Formula & Case & Functional & Remark & Result \\
\hline
bare C54-TiSi2(001) & C atom (bonded to 2 H, O and C) of intact adsorbed EtOH, coverage 0.64 per nm² & r²SCAN ΔSCF on r²SCAN+rVV10 geometries & its lab check passed, but had no case like this; the thin slab distorts; the surface is metastable, as it has a lower form & C 1s binding energy (referenced to the Fermi level, calibrated to one measured line) 287.52 eV \\
the reaction NiCl2* + SiH3* → NiCl* + SiH3Cl* on Ni/Si-terminated NiSi(111) & - & rev-vdW-DF2 & further bonds break past the saddle & Ni-Cl bond length in the transition state (breaking bond) 2.27 Å; Cl-Si bond length in the transition state (forming bond) 2.77 Å; ν_imag of the transition state (magnitude, slab frozen) 85 1/cm; net QTAIM charge on the adsorbate in the transition state -1.16 e; zero-point energy correction to the forward activation energy -0.05 eV \\
rutile (O2Ti) & Be incorporated on the Ti sublattice & HSE06 hybrid DFT & the host's gap is unsure & E(2+/2−) - E_VBM 1.05 eV; E_CBM - E(2+/2−) 2.35 eV \\
gas-phase dissociative ionization e⁻ + Zr(OEt)4 → Zr(OEt)3 + OEt⁺ (rearranged) + 2 e⁻ & - & ωB97M-V//ωB97X-D3(BJ) & not checked against measurements & reaction threshold energy from thermochemistry at 0 K 11.08 eV \\
amorphous phase of In-Ga-Zn-O with 2:3:1 cation stoichiometry & O atom (bonded to 2 Ga and 1 Zn; 2.81 Å from the defect) at interstitial H (charge +1; as a hydroxyl; nearest metals Ga at 2.4 Å, In at 2.4 Å, Zn at 2.5 Å, Ga at 2.6 Å and Ga at 2.9 Å) & LAK on r²SCAN geometries & such values missed their lab check; a learned potential made the glass & nuclear quadrupole coupling constant C_Q of ¹⁷O 4.02 MHz \\
isolated neutral O–Cu diatomic system & lowest state found, referenced to the free atoms & scalar-relativistic r²SCAN & not checked against measurements & energy relative to the separated atoms at R = 0.9 Å 44.62 eV; energy relative to the separated atoms at R = 1 Å 24.96 eV; energy relative to the separated atoms at R = 1.1 Å 12.74 eV; energy relative to the separated atoms at R = 1.2 Å 5.261 eV; energy relative to the separated atoms at R = 1.3 Å 0.909 eV; energy relative to the separated atoms at R = 1.4 Å -1.490 eV \\
gaseous AlMe2(vinyl) & name: dimethyl(vinyl)aluminium & PBE0-D3(BJ)//ωB97X-D3(BJ) & not checked against measurements & vertical ionization energy 9.50 eV; adiabatic ionisation potential (AIP) 8.68 eV \\
amorphous gallium-zinc oxide (2:1 Ga:Zn) & O atom (bonded to 2 Ga and 1 Zn at 1.81 to 1.99 Å) (the 2nd highest in coupling of 3 such), pristine structure from quench run 1 & HSE06 on r²SCAN geometries & such values missed their lab check; a learned potential made the glass & nuclear quadrupole coupling constant C_Q of ¹⁷O 5.66 MHz \\